C18H18INOS (space group P-1); r²SCAN+rVV10; volume per atom 10 Å^3/atom
Ca2MgPd5Zn2 (space group P4/mbm); r2SCAN meta-GGA; interband ε2 at 3 eV 7.0; interband ε2 at 5 eV 4.8
tetragonal LaFeO3 (space group P4mm, No. 99); HSE06 hybrid DFT; calculated bandgap 3.7 eV
AuAl7 (space group Fm-3m); r2SCAN meta-GGA; ⟨V_Bader⟩(Au) 27.6 Å^3; ⟨V_Bader⟩(Al) 14.2 Å^3
tetragonal Cu2FeGa (space group P4/mmm, No. 123); r2SCAN meta-GGA; mean Bader effective charge QB of Cu -0.19 e; mean Bader effective charge QB of Fe 0.23 e; mean Bader effective charge QB of Ga 0.14 e
cubic ScPdCuZn (space group F-43m, No. 216); r2SCAN meta-GGA; ⟨V_Bader⟩(Sc) 10.2 Å^3; ⟨V_Bader⟩(Pd) 20.6 Å^3; ⟨V_Bader⟩(Cu) 15.9 Å^3; ⟨V_Bader⟩(Zn) 14.2 Å^3
trigonal Cs2AmBr6 (space group P-3m1, No. 164); r²SCAN+rVV10; Am-projected spin moment magnitude from a calculation with spin-orbit coupling 5.11 μ_B; net spin magnetic moment including spin–orbit interaction 4.89 μB per formula unit
triclinic KCO2N6 (space group P-1, No. 2); r²SCAN shifted to the HSE06 gap; absorption threshold for vertical transitions at α = 1 μm⁻¹ 4.25 eV; calculated E_onset − Eg 0.01 eV; absorption threshold for vertical transitions at α = 10 μm⁻¹ 5.15 eV; α_dir(589 nm) 0.00 per μm; maximum theoretical PV efficiency for a 0.5-micrometer-thick absorber (direct absorption only) 0.0 %
CsAcMnSe3 (space group Cmcm); r²SCAN+rVV10; energy separation to the next valence band of the same spin 0.00 eV
tetragonal Mg5Rh4Pt (space group P4/mmm, No. 123); r2SCAN meta-GGA; ε′(633 nm) -8.0; imaginary part of the relative permittivity at 633 nm 13
cubic VWMoRu (space group F-43m, No. 216); r2SCAN meta-GGA; ⟨V_Bader⟩(V) 9.8 Å^3; ⟨V_Bader⟩(W) 15.7 Å^3; ⟨V_Bader⟩(Mo) 15.6 Å^3; ⟨V_Bader⟩(Ru) 17.4 Å^3
orthorhombic HfCoGe (space group Pnma, No. 62); r2SCAN meta-GGA; Co magnetic moment 1.01 μ_B
BaMoF5 (space group P212121); r²SCAN+U; mean Bader effective charge QB of Ba 1.76 e; mean Bader effective charge QB of Mo 2.15 e; mean Bader effective charge QB of F -0.78 e
La3WO7 (space group P21/m); HSE06 hybrid DFT; size of the largest magnetic moment inside any tungsten atomic sphere 0.38 μ_B
C8H5NOS2 (space group Pna21); r²SCAN+rVV10; mean Bader effective charge QB of C 0.19 e; mean Bader effective charge QB of H 0.10 e; mean Bader effective charge QB of O -1.20 e; mean Bader effective charge QB of N -1.30 e; mean Bader effective charge QB of S 0.25 e
orthorhombic Y4AuS3 (space group Cmmm, No. 65); r2SCAN meta-GGA; volume per atom 22 Å^3/atom